Simulation summary

| Compound | Symmetry | Case | Method | Remark | γ_surf [J/m2] |
|---|---|---|---|---|---|
| monoclinic PdPtSe2Te2 | No. 7 | (0 1 0) slab, 19.6 Å film | DFT (r2SCAN) | - | 0.28 |
| tetragonal MoNiPdPt | No. 99 | (1 1 0) slab, 3.8 Å film | DFT (r2SCAN) | - | 2.29 |
| rhombohedral AuCo2Sc4 | No. 166 | (0001) slab, 14.2 Å film | hybrid DFT (HSE06) | doubtful: it includes the strain energy of another functional's geometry | 1.30 |
| mitrofanovite Pt3Te4 | No. 166 | (11-20) slab, 6.0 Å film | DFT-PBEsol | - | 1.03 |
| YZr2Ga | Cmcm | (010) surface, 10.3 Å film | rMS-RPBEl | doubtful: it includes the strain energy of another functional's geometry | 0.83 |
| hexagonal N4Nb3Zr | No. 187 | (11-20) slab, 6.0 Å film | DFT-PBEsol | - | 2.78 |
| Hf5C4N | C2/m | (100) surface, 9.4 Å film | HISS | doubtful: it includes the strain energy of another functional's geometry | 4.67 |
| monoclinic Au3Pd2Sn2 | No. 12 | (0 0 1) slab, 7.7 Å film | WC | - | 1.24 |
| tetragonal CrMoTa4 | No. 123 | (1 1 0) slab, 11.2 Å film | r2SCAN+rVV10 | - | 3.03 |
| Sc2In3GaN6 | C2/m | (100) surface, 4.8 Å film | r2SCAN+SOC | doubtful: it includes the strain energy of another functional's geometry | 2.16 |
| PdAu2 | R-3m | (10-11) surface, 8.6 Å film | PET-OMat-S (machine-learned potential) | - | 1.14 |
| orthorhombic Al3HfNiRh2Zr2 | No. 38 | (0 1 0) slab, 6.1 Å film | hybrid DFT (HSE06) | doubtful: it includes the strain energy of another functional's geometry | 2.17 |